Calculated properties

At the r2SCAN+rVV10 on r2SCAN geometries level, an Cu atom dissolved interstitially in amorphous Si$_3$N$_4$ (cell average, taking the minimum-energy configuration from each cell) (remark: not checked against measurements; a learned potential made the glass; the guest binds to a flaw of the glass in some cells; a charge between them is left out, as it didn't stay on the guest) shows a transition level above valence band (+1/-1) of 1.92 eV. At the ωB97M(2)//PBE0-D3(BJ) level, the gas-phase reaction TaCl4(StBu) → TaCl4 + StBu (remark: not checked against measurements) shows a bond dissociation enthalpy at 298 K of 267.6 kJ/mol. At the B2GP-PLYP-D3(BJ)//ωB97X-D3(BJ) level, CHF$_2$CF$_2$CH$_2$F → CHF$_2$CF$_2$CHF + H (gas phase) (parent molecule: 1,1,2,2,3-pentafluoropropane) (remark: not checked against measurements) shows a bond dissociation energy at 0 K of 4.22 eV. At the HSE06-D3(BJ)//r2SCAN+rVV10 level, the reaction [C4H12NSi]* + Mo(MeCp)(CO)2(NO) → [C4H12NSi]Mo(MeCp)(CO)(NO)* + CO (Mo(MeCp)(CO)2(NO) = dicarbonyl(methylcyclopentadienyl)(nitrosyl)molybdenum) at a full inhibitor layer of bis(dimethylamino)dimethylsilane (bound by SiMe2(NMe2)2 + H* → SiC4H12N* + C2H7N; 1.8 per nm²), less one molecule per cell, on OH-terminated amorphous Al$_2$O$_3$ (7.2 OH nm⁻²) (in-plane cell area 1.11 nm²) (remark: not checked against measurements; an unconfirmed saddle; one patch of a glass that a learned potential made; the slab has a lower form) shows a transition-state energy (relative to the separated reactants) of 1.11 eV and an activation barrier (from the adsorbed state) of 2.21 eV.